First-principles data

Q: What does RPBE//rev-vdW-DF2 give for Ru(chd)(CO)3 adsorbed on Ru(10-15) precovered with 5.9 NH per nm² (1.69 nm² cell, chd: 1,3-cyclohexadiene) (remark: the same calculation in rev-vdW-DF2 missed its lab check on clean surfaces; the layer rearranges into a higher form than its reference, and a lower one may exist; an adsorbed state may be short-lived; the search may have missed a lower arrangement of the layer)?
A: The E_ads (negative if bound) is -0.40 eV.